Formula & Symmetry & System & Theory & Remark & Calculated direct gap Eg,dir [eV] & measured \\
\hline
α-GeTe & #160 & uniaxial strain ∥ [0001]: +2.4% & HSE06@PBE & doubtful: the step to a band edge, which was taken from another method's bands, may not hold here & 0.888 & - \\
In4YN5 & #87 & ε_biax = +1.5% in the (001) plane & DFT (LDA) & - & 0.518 & - \\
AlGaB2N4 & #38 & uniaxial strain ∥ [100]: +1% & DFT-r2SCAN & - & 3.714 & - \\
CaHBO3 & #14 & +2% (001) biaxial strain, out-of-plane dimension fixed & RPBE+D3 & - & 5.067 & - \\
Mo2SSe3 & P3m1 & - & HSE06@PBE & - & 1.723 & - \\
alpha-InCuSe2 & - & - & PBE0 & - & 1.336 & band gap = 1.04 eV (298 K) \\
WMo2S4Se2 & Cm & +0.75% uniaxial strain along [010] & GFN1-xTB (tight binding) & - & 1.862 & - \\
Bi6Te5Se & #156 & - & HSE06@PBE & doubtful: the k-points may have missed a band edge, or a crossing of bands & 0.214 & - \\
HgCd3S4 & #156 & - & DFT-PBEsol & - & 0.358 & - \\
MoMgPb2O6 & #225 & - & HSE06@PBE & - & 3.611 & - \\
NaCa2LaTi4O12 & P-42m & - & DFT-r2SCAN & - & 2.263 & - \\
AlGa4PSb4 & #8 & - & DFT-PBE & doubtful: the gap is so narrow that the bands may be crossed or inverted & 0.047 & - \\
wurtzite ZnS & - & ε_biax = +0.75% in the (10-10) plane & PBEsol+D3 & - & 2.180 & unstrained ZnS (2H, P63mc): band gap = 3.91 eV (2 K, gap at Gamma) \\
NbTaLu2O8 & #71 & uniaxial strain ∥ [001]: -1.2% & DFT-r2SCAN & - & 2.832 & - \\
InScN2 & #123 & - & r2SCAN0 & - & 2.993 & - \\
InAgPBr & #24 & - & DFT-PBEsol & - & 0.447 & - \\